Calculated properties

K₂Ni₂TeO₆ (space group C2/m), start: r²SCAN by G0W0@r²SCAN → band gap by G0W0 from r2SCAN 4.04 eV, least direct gap within one spin by G0W0 from r2SCAN 4.05 eV, splitting of the conduction edge between the spins by G0W0 from r2SCAN 0.00 eV, splitting of the valence edge between the spins by G0W0 from r2SCAN 0.00 eV
WO3 (space group P21/c) by r²SCAN+U → shear modulus 51 GPa, Young's modulus 112 GPa
2H-silicon carbide (space group P6₃mc), Hᵢ by the study of a defect in DD-RSH-CAM (with r²SCAN's lattice and size correction) → defect's acceptor level by DD-RSH-CAM, above the valence-band top 1.88 eV, defect's deepest level by DD-RSH-CAM, from the nearer band edge 1.56 eV, interstitial hydrogen's donor level below the conduction-band bottom, by DD-RSH-CAM 1.56 eV, formation energy of interstitial H⁺ at the valence-band top, from H2 gas, by DD-RSH-CAM 1.31 eV
AcIr₂Zn₄ (space group P4₂/mnm), (221)-oriented surface by r²SCAN → surface energy 1.27 J/m2
PbMn₁₅O₄F₂₄ (space group Cm) by r²SCAN+U → bulk modulus 102 GPa
BaCaFeN₂ (space group C2/m), (11-2)-oriented surface by r²SCAN → surface energy 0.69 J/m2
Cd5Se4S (space group P3m1) by HSE → calculated band gap 1.57 eV
Lu₁₂BiSb₃O₂₈ (space group C2/m), (201)-oriented surface by r²SCAN → surface energy 1.17 J/m2
Bi₂OSe₂ (space group P4/nmm) by HSE06+D3 → volume 22.9 Å³/atom
Rb₂SrBr₄ (space group Pbam) by HSE → calculated least direct gap 5.46 eV, calculated band gap with spin-orbit coupling 5.33 eV
TiGe (space group Pnma) by r²SCAN+rVV10 → elongation of the equilibrium shape 1.11, flatness of the equilibrium shape 1.04, share of the equilibrium shape on its main form of face 42 %, mean surface energy of the equilibrium shape 1.529 J/m², formation energy of a 5 nm particle -0.457 eV per atom, sphericity of the equilibrium shape 0.90
NaCu₄Sb₂ (space group R-3m) by r²SCAN → density 6.55 g/cm³, energy above competing phases 10 meV/atom, cohesive energy 3.23 eV/atom, states at Fermi level 0.24 per eV per atom
ScNi₂Si₂ (space group I4/mmm), (103)-oriented surface by r²SCAN → adsorption energy of S by r2SCAN -2.24 eV
ZnBeGe₂N₄ (space group I-4) by HSE → calculated least direct gap 3.81 eV, calculated band gap with spin-orbit coupling 3.81 eV
La₃BCCl₃ (space group P2₁/m) by r²SCAN → density 5.15 g/cm³, energy above competing phases 2 meV/atom, cohesive energy 5.40 eV/atom, states at Fermi level 0.26 per eV per atom
Bi₂Ge₃O₉ (space group P6₃/m), Ta(Ge) by the study of a defect in HSE06 (with r²SCAN's lattice and size correction) → defect's donor level by HSE06, below the conduction-band bottom 1.00 eV, defect's acceptor level by HSE06, above the valence-band top 3.63 eV, defect's deepest level by HSE06, from the nearer band edge 1.00 eV